First-principles data

IrPTe (space group Pca21) by PET-MAD-S 1.6 (machine-learned potential) → enthalpy of formation -0.59 eV/atom
CmPd₂ (space group Fd3̄m, cubic) by DFT (PBEsol) (remark: not the ground state) → enthalpy of formation -0.78 eV/atom
B1 MgO, +1.5% uniaxial strain along [111], other dimensions held by HSE06 hybrid DFT → calculated Eg (direct) 6.363 eV, E_strained − E_unstrained 2.479 meV per atom, σ_uniaxial (tensile > 0) 5.592 GPa; vs experiment: unstrained MgO (rock-salt, Fm-3m): band gap = 7.8 eV (approximate)
Ga₂SbBi (space group I4̄2d, tetragonal) by r2SCAN meta-GGA → isotropic shear modulus μ (Hill approximation) 29.32 GPa, polycrystalline Young's modulus (Hill) 73.00 GPa, c11 75.33 GPa, c12 33.38 GPa, c13 33.97 GPa, c33 75.59 GPa
LaNbO4 (space group I41/a), -0.8% biaxial strain in the (001) plane by r2SCAN meta-GGA → lattice constant a 5.363 Å, c 11.71 Å, mass density 5.834 g/cm^3, mean nearest-neighbour distance 1.968 Å, shortest Nb nearest-neighbour distance 1.864 Å, distance from niobium to the furthest atom in its first coordination sphere 1.864 Å; vs experiment: unstrained LaNbO4 (monoclinic, C2/c): density = 5.906 g/cm³ (powder, X-ray density, XRD unit cell)
Pt₂AuLi₃ (space group P4/mmm, tetragonal), at 3 GPa by vdW-DF-C09 → cell volume per atom 13.3 Å³ per atom
ScAg₅ (space group P4/mmm, tetragonal) by DFT-LDA → cell volume per atom 16.9 Å³ per atom
ordered Hf₀.₅Zr₀.₅S₁.₅Se₀.₅ (space group Pm, monoclinic), -1% uniaxial strain along [001] by PET-OMat-S+D3(BJ) (machine-learned potential) (remark: without LO-TO splitting) → top zone-centre optical mode 320 cm⁻¹
Au₂SnS₃ (space group Cc, monoclinic) by HISS+SOC → calculated band gap 2.14 eV
CaMg₂Sb₂ (space group P3̄m1, trigonal) by DFT (PBEsol) → lattice constant a 4.643 Å, c 7.460 Å, mass density 3.960 g/cm^3, mean nearest-neighbour distance 2.920 Å, shortest Mg nearest-neighbour distance 2.843 Å, distance from magnesium to the furthest atom in its first coordination sphere 2.912 Å; vs experiment: a = 4.66, c = 7.58 Å (Al2CaSi2 type, X-ray diffraction), density = 3.95 g/cm³ (Al2CaSi2 type, direct density measurement)
Mo2Sn3Sb (space group Fmm2) by BEEF-vdW → density of states within about 0.2 eV of the Fermi energy 0.526 states/eV per atom
FeBe₃ (space group P4/mmm, tetragonal) by r2SCAN meta-GGA (remark: not the ground state) → cell volume per atom 8.5 Å³ per atom